DFT results

Within DFT (PBEsol), CuAu2Te4 in C2/m, no. 12 is found to have a lattice parameter along the a axis of 12.85 Å, a cell parameter along the b axis of 4.245 Å, a c of 7.374 Å, a theoretical density of 9.754 g cm⁻³, a nearest-neighbor distance averaged over all atoms of 2.723 Å and a β (conventional cell) of 125.0 deg.
Within HISS+SOC, a two-dimensional crystal of La2PbI2 in P-3m1, no. 164 (2-layer) (remark: doubtful: the gap is so narrow that the bands may be inverted) is found to have an electron effective mass m* of 0.25 m0.
The (110) surface of CrAl in P4/nmm, no. 129 (12.6 Å slab) was studied in HSE06 hybrid DFT, where its computed Eg equals 0.00 eV.
Within rVV10, neutral interstitial Ge in Sc2Ge2Te5 in R3m, no. 160 (36-atom host supercell) is found to have a density of states within about 0.4 eV of the Fermi energy of 0.268 states/eV per atom.
Within r2SCAN+D4+SOC, the (100) surface of In2Ga3As2Sb3 in Imm2, no. 44 (8.6 Å slab) (remark: doubtful: it includes the strain energy of another functional's geometry) is found to have a surface energy γ of 0.62 J m⁻².
Within PBEsol+D3, Ba2In3GaO8 in R-3m (remark: doubtful: it includes the strain energy of another functional's geometry) is found to have a ΔEf of -2.15 eV atom⁻¹.
TaTi2C3 in P-3m1, no. 164 was studied in HSE06 hybrid DFT, where its computed Eg equals 0.00 eV.
Within MS-PBEl, AuPS2 in Pm, no. 6 (remark: doubtful) is found to have an electron effective mass m* of 0.51 m0.
Within DFT (PBEsol), the (110) surface of Ti4MoNi in P4/mmm, no. 123 (8.7 Å slab) is found to have an electron work function of 4.35 eV.
Within r2SCAN meta-GGA, Pd substituting for Ni in Hf2TiNi2 in C2/m (1 in 14) (remark: doubtful: the cells may differ in a second way, such as a distortion that only some of them made, so their differences needn't come from the stated change) is found to have a density of states within about 0.4 eV of the Fermi energy of 1.002 states/eV per atom.
Rh2PdZn3 in P4/mmm, no. 123 was studied in SOGGA, where its density of states within about 0.2 eV of the Fermi energy equals 0.440 states/eV per atom.
C substituting for N (site 4 of 4) in TaNb2N3 in Imm2 (1 in 12) was studied in r2SCAN meta-GGA, where its density of states within about 0.4 eV of the Fermi energy equals 0.240 states/eV per atom.